- CoSi (space group P2$_{1}$3, #198), free-standing 1.1 nm thick (100) film, 20 atomic layers, both faces Co/Si-terminated and cut 0.87 Å above the next Co/Si layer, 300 K, current along the less conductive in-plane <100> axis: r2SCAN (remark: not checked against measurements; magnetic here, unlike the bulk, perhaps spuriously; functionals differ widely on its moments) width-normalized ballistic conductance at ΔE$_{F}$ = -0.2 eV 4.18 G₀/nm, width-normalized ballistic conductance at ΔE$_{F}$ = -0.1 eV 2.81 G₀/nm, width-normalized ballistic conductance at ΔE$_{F}$ = +0.1 eV 2.62 G₀/nm, width-normalized ballistic conductance at ΔE$_{F}$ = +0.2 eV 2.71 G₀/nm
- polar orthorhombic (Pca21) ZrO2 with Al on 6.25% of the cation sites and compensating vacancies on 1.56% of the O sites, clamped to the polar phase's (001) plane at -1% biaxial strain, in its own lowest orientation, one quasi-random Zr30Al2O63 cell: LDA (remark: not checked against measurements) ΔE relative to the polar Pca2_1 film 0.0 meV per formula unit
- low-density amorphous InGaZnO$_{4}$ (5.24 g/cm³), Ga atom (bonded to 4 O; 3.96 Å from the defect) at interstitial H (charge -1; as H on metal; nearest metals In at 1.9 Å, In at 2.1 Å, Ga at 3.1 Å, Zn at 3.3 Å and Zn at 3.5 Å): HSE06 on r2SCAN geometries (remark: such values missed their lab check; a learned potential made the glass; usually not the lowest form at this charge) ⁷¹Ga quadrupole coupling C_Q (eQV_zz/h) -13.8 MHz
- gas-phase dissociative ionization e⁻ + GaMe2(hfac) → GaMe2⁺ + hfac + 2 e⁻, hfac: hexafluoroacetylacetonato: PBE0-D3(BJ)//ωB97X-D3(BJ) (remark: not checked against measurements) 0 K thermochemical threshold energy 10.72 eV
- dissociation of adsorbed MoOCl$_{4}$ into adsorbed MoCl$_{4}$ and O on Mo(321): harmonic transition-state theory on RPBE//rev-vdW-DF2 (remark: it probably has a faster way to split; only an estimate, as no saddle converged; further bonds break past the saddle) log10 k$_{fwd}$ (s⁻¹) at 200 °C 10.7, log10 k$_{fwd}$ (s⁻¹) at 300 °C 11.0, log10 k$_{fwd}$ (s⁻¹) at 400 °C 11.2, log10 k$_{b}$ (s⁻¹ per site, unit coverages) at 300 °C 4.8, log10 of the reaction probability per incident gas molecule at 300 °C 0.0
- Ge (Fd-3m) with Bi on 3.12% of the Ge sites (1.4×10²¹ cm⁻³), periodic array of neutral dopants, at the undoped r2SCAN lattice, no spin-orbit coupling, conduction band edge taken at L: r2SCAN (remark: not checked against measurements) shift of the valence band maximum on doping, referenced to the host atomic cores -0.065 eV, VBM spectral weight 98 %, projection of the VBM state onto Bi 4.5 %, conduction-band shift ΔE$_{c}$ relative to the undoped crystal, aligned at the host cores -0.121 eV, unfolded spectral weight of the conduction band minimum 96 %, CBM weight on Bi 3.6 %
- amorphous SiO$_{2}$ with 4.1 OH/nm², reaction O-H* + SiMe2Cl2 → O-SiMe2Cl* + HCl (SiMe2Cl2 = dichlorodimethylsilane), 1.45 nm² cell, gas at 10 Pa: transition-state theory on r2SCAN+rVV10 (remark: this method missed its lab check on sticking probabilities; one patch of a glass that a learned potential made; the adsorbed and transition states count from slightly different forms of the surface; the reference surface relaxed to a lower form; the slab has a lower form) Arrhenius activation energy of the surface reaction starting from the adsorbed state at 250 °C 0.98 eV, log10 of the forward prefactor in s⁻¹ at 250 °C, with the adsorbed state as the initial state 11.2, lg(k/s⁻¹) for the reaction starting from the adsorbed state, 250 °C 1.8
- unsupported 6-cation-layer (001) slab cleaved from ferroelectric o-HfO$_{2}$ (Pca21), polar axis c, 1×2 cell, with 2 × (OH⁻ added on the positive face and H⁺ added on the negative face), doped with 1 Nb for Hf and 1 N for O per 52 Å² cell, dopants in the outermost cation layer at the polarization's negative face: LDA on r2SCAN+rVV10 geometries (remark: not checked against measurements; sensitive to the arrangement of H) ΔE$_{vac}$(doped) − ΔE$_{vac}$(undoped) with ΔE$_{vac}$ taken as positive minus negative polar face -1.27 eV
- gaseous GeF4(SMe2), name: (dimethyl sulfide)tetrafluorogermanium: ωB97M-V//ωB97X-D3(BJ) (remark: not checked against measurements) VIE 10.55 eV, adiabatic ionisation energy (cation relaxes to weakly associated fragments) 8.85 eV, EA_ad (anion is a loosely bound fragment complex) 1.38 eV, vertical electron detachment energy of the weakly bound anionic fragment complex 4.03 eV
- H interstitial in amorphous In-Ga-Zn-O (In:Ga:Zn = 4:1:1), charge 0, with H bonded to Zn at 1.81 Å, and 1.86 Å from the nearest O: r2SCAN (remark: a learned potential made the glass) Bader atomic charge of H -0.12 e
- bare W(110), surface W atom (bonded to 10 W, and to Ru of the adsorbate; level with the adsorbate-free surface's top heavy atom; one of 4 alike) beside the adsorbed product of the step RuCp2 → Ru(C5H5)* + C5H5*, coverage 0.88 per nm²: r2SCAN ΔSCF on r2SCAN+rVV10 geometries (remark: its lab check passed, but had no case like this; the product may have lower forms) W 4f7/2 core-level binding energy relative to E$_{F}$ (calibrated against one experimental peak) 31.19 eV, W 4f7/2 binding energy shift relative to the substrate peak -0.20 eV, W 4f7/2 initial-state shift vs. the substrate line -0.19 eV, final-state relaxation term in BE(W 4f7/2) − BE(substrate W 4f7/2) -0.01 eV
- Si$_{2}$N$_{2}$O in the amorphous state, reaction Si-N + HF → Si-F + H-N of one molecule with one Si-N bond, at one 1.75 Å bond picked as typical, with the attacked Si bonded to 1 O and 3 N, and the leaving N to 3 Si at angles of 87° and 134° to the bond: r2SCAN+rVV10 (remark: a learned potential made the glass; other bonds change too) ZPE correction to the reaction energy (from the gas-phase molecule and pristine glass) 0.12 eV
- 4H-SiC (space group P6$_{3}$mc, #186), defect pair of interstitial H and a Ge dopant on a Si site, 4H polytype, charge 0, spin 1/2, on the quasi-cubic site of Si, about Cs symmetry, nucleus: C with 4 Si at 1.89 to 1.91 Å and 1 H at 2.09 Å, 2.09 Å from the atom with the most spin: r2SCAN on HSE06 geometries (remark: this charge is never the stable one; in a test radical the isotropic part was over 25% off the all-electron value) isotropic HFCC for ¹³C 22.8 MHz, anisotropic ¹³C HFC A$_{aniso}$ (A∥ = A$_{iso}$ + 2A_aniso) 4.98 MHz
- amorphous HfO2 with 6.7 OH per nm², reaction O-[C6H11]* + Hf(NMe2)4 → O-Hf(NMe2)3* + [C6H11]NMe2 (Hf(NMe2)4 = tetrakis(dimethylamido)hafnium) at a full inhibitor layer of 3-hexyne (bound by hexyne + H* → C6H11*; 2.5 per nm²), less one molecule per cell,, 1.19 nm² cell: HSE06-D3(BJ)//r2SCAN+rVV10 (remark: not checked against measurements; one patch of a glass that a learned potential made) adsorbed-product state energy with respect to the isolated reactants -1.55 eV
- coherent, periodic (001) multilayer of perovskite-phase SrTiO$_{3}$ and BaTiO$_{3}$, 1 and 1 cation planes in turn, stress-free, space group Cm, pseudocubic axes a ≤ b: PBEsol on r2SCAN+rVV10 geometries (remark: not checked against measurements) avg. Ti Born effective charge (BEC, aa component) 6.68 e, mean Born charge of titanium in the b direction 6.68 e, mean titanium Born dynamical charge along c 6.71 e, avg. O Born effective charge (BEC, aa component) -3.12 e, mean Born charge of oxygen in the b direction -3.12 e, mean oxygen Born dynamical charge along c -3.13 e
- shorted FeCAP made of (001)-oriented Pca21 Hf$_{0.5}$Zr$_{0.5}$O$_{2}$ and Mo(110) electrodes, 8 cation planes thick, ordered alloy, bcc Mo strained to fit the film, abrupt single-domain model, polarization counted from cubic fluorite, with Nb in place of all the outermost cations and 1/2 O added for each outermost cation at its top interface, polarized away from the top interface, planes counted from the interface that the polarization points away from: r2SCAN+rVV10 (remark: not checked against measurements) mean Bader charge per cation in cation plane 1 2.47 e, mean Bader charge per cation in cation plane 2 2.67 e, mean Bader charge per cation in cation plane 3 2.67 e, mean Bader charge per cation in cation plane 4 2.67 e, mean Bader charge per cation in cation plane 5 2.67 e, mean Bader charge per cation in cation plane 6 2.67 e